Crystal, Space group, System, Functional, Result
Ba₂HfO₄ (barium hafnium oxide), "Pbam, #55", -, r²SCAN+rVV10, hole mass (harmonic mean over directions) 1.408 m_e
Ba-Sr-Cd compound BaSr₂Cd, "I4/mmm, #139", -, HISS, theoretical band gap 0.00 eV
Zr-Pt-Cu compound Zr₆PtCu, "Pm3̄, #200", -, DFT (r2SCAN), density of states within about 0.2 eV of the Fermi level 1.156 states/eV per atom
CoIn4, Pm-3m, -, DFT (r2SCAN), density of states within about 0.2 eV of the Fermi level 0.414 states/eV per atom
Ca₈SnGeP₂, "I4/mmm, #139", under 1 GPa pressure, hybrid DFT (HSE06), lowest optical phonon at the zone centre (negative if imaginary) 75.80 cm⁻¹
MgCdSSe, "Pmc2₁, #26", -, DD-RSH-CAM, theoretical smallest direct gap 3.511 eV
SnPbGe3Si3, Pm, -, AM05, volume 25.1 Å³ per atom
Rb₂YGaBr₆ (rubidium yttrium gallium bromide), "R3̄, #148", -, DFT (r2SCAN), density 3.625 g/cm³; mean distance to the nearest neighbour 2.955 Å; lattice constant a 8.234 Å; lattice constant c 18.94 Å; mean distance from the Y site to its 6 nearest neighbours 2.795 Å